Simulation summary

Compound & System & Functional & Remark & Infrared intensity (per cell, field normal to the surface) [km/mol] \\
\hline
α-cristobalite SiO₂(101) slab bearing 4.9 single silanols (≡Si-OH) per square nanometer of surface & band of the Si-O stretch of OH bonded to Si (mixed with the motion of the slab's own bonds; the higher in wavenumber of 2 such; one mode per cell) at the reacting site before the step O-MoCl4* + H2O → O-MoCl3(OH)* + HCl (earlier: MoCl5 binds at O-H and loses Cl as HCl), A_cell = 1.6 nm² & GGA-PBEsol & not checked against measurements & 9.0 \\